Computed values

* C24H12B2N4S4 [P-1], at 1.5 GPa: rVV10 lowest optical phonon at the zone centre (negative if imaginary) 41.24 cm⁻¹
* SrCu2SiTe4 [I222]: PET-MAD-S 1.6 (machine-learned potential) lowest optical phonon at the zone centre (negative if imaginary) -44.97 cm⁻¹